Simulation summary

formula & case & method & remark & result \\
\hline
amorphous InGaZnO4 of low density (5.53 g/cm³) & O atom (bonded to 4 In; 2.54 Å from the defect) at interstitial H (charge -1; as a hydroxyl; nearest metals In at 2.5 Å, Ga at 2.6 Å, In at 2.8 Å, In at 2.8 Å and Zn at 2.9 Å) & HSE06 on r²SCAN geometries & such values missed their lab check; a learned potential made the glass; it may ionize in a larger cell; metals trap two of the electrons, and in HSE06 such forms are almost never as stable as charge +1 & ¹⁷O QCC (C_Q) -1.63 MHz \\
the reaction cyclo[C(CH2CH2)CH(O)CHCHCHCH]* → cyclo[C(CHCH2)CH(O)CHCHCHCH]* + H* on Ru(10-15) & - & rev-vdW-DF2 & this method missed its lab check & reaction barrier measured from the adsorbed reactant 0.33 eV \\